Simulation summary

Crystal, Space group, System, Method, min. optical phonon freq. at Γ (imag. as negative) [1/cm]
hcp Pd, P63/mmc, -2% biaxial strain in the (10-10) plane, PET-OMAD-S (machine-learned potential), 74.31
GaAl2As3, I-4m2, +2% uniaxial strain along [001], PBEsol+D3(BJ), 74.89
rock-salt LaAs, Fm-3m, +0.5% uniaxial strain along [111], PBEsol, 128.8
Sb2STe2, -, sheet, PBEsol, 49.88
wurtzite LiCl, -, -, r²SCAN, 74.24
Zr2Si4CGe5, P3m1, -, PET-OMat-S (machine-learned potential), -31.53
SnPb3Te4, R3m, -, r²SCAN, 24.93
Ag2LaPS4, C2/m, -, PET-OMAD-S (machine-learned potential), -257.3